First-principles data

[r2SCAN+D3(BJ)] ordered Ga0.875Al0.125S [P3m1]: lowest ω_opt(Γ) (< 0 if imaginary) = 15.44 cm⁻¹
[BLYP] PtF3 (platinum trifluoride) [R-3c]: theoretical band-gap energy = 0.00 eV
[GGA-PBEsol] AgGeZn [F-43m]: bulk modulus B = 82 GPa
[GGA-PBEsol] Co2NiSi3 [P4/mmm], in the RuCo2Si3 lattice: ⟨dNN⟩ = 2.429 Å, average distance from the Ni site to its 14 nearest neighbors = 2.610 Å
[r2SCAN+D3(BJ)] AsCdSbSn [R3m]: enthalpy of formation = -0.10 eV atom⁻¹
[r2SCAN+rVV10] Ba6Ca2SrZn3 [Cmm2], +1.5% (001) biaxial strain (remark: doubtful): strain energy Es = 2.041 meV atom⁻¹
[r²SCAN] Cd5HgSe2Te4 [C2]: volumetric mass density = 5.983 g cm⁻³, ⟨dNN⟩ = 2.754 Å, a-axis length = 6.436 Å, lattice constant b = 19.18 Å, cell length c = 6.436 Å, β (conventional cell) = 90.02 degrees
[r2SCAN+D3(BJ)] P2Se3 (diphosphorus triselenide) [P-3m1] (remark: doubtful: the gap is so narrow that the bands may be inverted): harmonic mean of the directional hole effective masses = 0.329 mₑ